Calculated properties

At the PW91 level, the Cu-Co compound CuCo (P-3m1) (fixed RhCo cell) shows a density of electronic states g(E) within roughly 0.4 eV on either side of the Fermi level of 0.774 states/eV per atom and a largest local magnetic moment (spin contribution) of 1.707 Bohr magnetons.

At the r2SCAN+rVV10 level, Sn3Nb3C4Ge2 (P3m1) shows a density of electronic states g(E) within roughly 0.4 eV on either side of the Fermi level of 0.436 states/eV per atom.

According to SCAN, HfMo5CN5 (P3m1) has a density of electronic states g(E) within roughly 0.4 eV on either side of the Fermi level of 0.398 states/eV per atom.

At the r2SCAN meta-GGA level, the Rh-Bi compound RhBi2 (P2_1/c) (under biaxial strain of +3% in the (001) plane, other dimensions fixed) shows a density of electronic states g(E) within roughly 0.4 eV on either side of the Fermi level of 0.368 states/eV per atom, a strain-induced change in total energy of 29.36 meV/atom and an average in-plane stress (tensile positive) of 5.906 GPa.

At the PBE+D3(BJ) level, Zr3SnS8 (zirconium tin sulfide) (Imm2) (fixed Mo3SnS8 cell) shows a density of electronic states g(E) within roughly 0.4 eV on either side of the Fermi level of 0.292 states/eV per atom.

According to GGA-PBEsol, V2TaNbO8 (vanadium tantalum niobium oxide) (C2/m) (biaxial ε∥ = +3%, (100) plane) has a density of electronic states g(E) within roughly 0.4 eV on either side of the Fermi level of 0.550 states/eV per atom, a spin polarization ratio near the Fermi energy of 84.30 % and a largest local magnetic moment (spin contribution) of 1.587 Bohr magnetons.

According to GGA-PBE, the Mo-Ru compound MoRu3 (P3m1) ([0001] axis strained uniaxially by +3%) has a density of electronic states g(E) within roughly 0.4 eV on either side of the Fermi level of 0.966 states/eV per atom, a strain-induced change in total energy of 18.35 meV/atom and an axial stress under uniaxial loading (tensile positive) of 13.58 GPa.

At the GGA-PBEsol level, Cu2OSe (P3m1) shows a density of electronic states g(E) within roughly 0.4 eV on either side of the Fermi level of 0.436 states/eV per atom.

At the WC level, the Be-Mn compound Be12Mn (I4/mmm) shows a density of electronic states g(E) within roughly 0.4 eV on either side of the Fermi level of 0.193 states/eV per atom, a spin polarization ratio near the Fermi energy of -19.28 % and a largest local magnetic moment (spin contribution) of 1.681 Bohr magnetons.

At the GGA-PBEsol level, the Hf-Nb-Al compound Hf3Nb2Al3 (P6_3/mcm) shows a density of electronic states g(E) within roughly 0.4 eV on either side of the Fermi level of 0.719 states/eV per atom.

At the GGA-PBEsol level, Sc2Pt8GaSb (scandium platinum gallium antimonide) (R3m) (P = 6 GPa) shows a density of electronic states g(E) within roughly 0.4 eV on either side of the Fermi level of 0.456 states/eV per atom.

At the GFN1-xTB (tight binding) level, B5N6Sb (Amm2) shows a density of electronic states g(E) within roughly 0.4 eV on either side of the Fermi level of 0.307 states/eV per atom.